Computed values

Formula	Symmetry	Case	Functional	Computed E_gap [eV]
Cs2Sn2O3	Pnma	-	HSE06 hybrid DFT	3.4
BaMnB2O5	P2_1/c	-	r²SCAN+U	3.2
La23NbAl72	P-6m2	no spin	r2SCAN meta-GGA	0.0
CdZn4Te5	P3m1	-	DD-RSH-CAM with spin-orbit coupling	1.9